First-principles data

DFT-PBEsol gives Nb₂MoVO₈ [Pm, #6] an a of 4.796 Å, a lattice parameter b of 2.869 Å, a unit-cell parameter c of 9.598 Å, a ρ_calc of 5.793 g cm⁻³, a mean distance to the closest neighbouring atom of 1.966 Å and a lattice parameter β (conventional cell) of 90.60 degrees.